Simulation summary

| crystal | space group | functional | theoretical band gap [eV] |
|---|---|---|---|
| InHOSe | P21/m | HSE06 | 1.77 |